formula; symmetry; functional; calculated band gap [eV]
tetragonal La2Au2Bi; P4/mbm; r²SCAN+rVV10; 0.00
monoclinic Cs5RbZnCoO5; Cm; hybrid DFT (HSE06); 2.38
HP2-SiS2; P21/c; hybrid DFT (HSE06); 3.86
hexagonal disodium diselenide; P63/mmc; hybrid DFT (HSE06); 1.42